BEEF-vdW on rev-vdW-DF2 geometries run on β-Si3N4(0001) surface bearing 6.0 OH and 6.0 NH per square nanometer, ordered monolayer of the silanetriol C7H10O3Si (O-H* + R-Si(OH)3 → O-Si(OH)2R* + H2O, R = benzyl), 4 molecules per nm², 2 per cell (remark: not checked against measurements; the silanes aren't cross-linked; the uncoated surface has a lower, rebuilt form) finished: monolayer formation energy per molecule from the uncoated substrate and the vapor (negative values favorable) = -0.46 eV
r2SCAN+rVV10 on rev-vdW-DF2 geometries run on bare Re(0001), ordered monolayer of the thiol C18H38S (R-SH → RS* + ½ H2, R = octadecyl), 4.36 molecules per nm², 2 per cell (remark: not checked against measurements) finished: monolayer formation energy per molecule from the uncoated substrate and the vapor (negative values favorable) = -3.77 eV, substrate work function before coating = 5.17 eV
rev-vdW-DF2 run on uncoated AlN(10-10) substrate, ordered monolayer of the thiol C10H5F17S (R-SH → RS* + H*, R = 1H,1H,2H,2H-perfluorodecyl, H* on a surface anion), 3.24 molecules per nm², 1 per cell (remark: not checked against measurements) finished: monolayer formation energy per molecule from the uncoated substrate and the vapor (negative values favorable) = -3.76 eV, area-normalized reaction energy with respect to the uncoated substrate and the vapor (negative values favorable) = -12.2 eV/nm²
r2SCAN+rVV10 on rev-vdW-DF2 geometries run on bare Ag(111), ordered monolayer of the sulfonic acid C6H6O3S (R-SO3H → RSO3* + ½ H2, R = phenyl), 4.63 molecules per nm², 2 per cell (remark: not checked against measurements) finished: monolayer formation energy per molecule from the uncoated substrate and the vapor (negative values favorable) = -1.53 eV, substrate work function before coating = 4.53 eV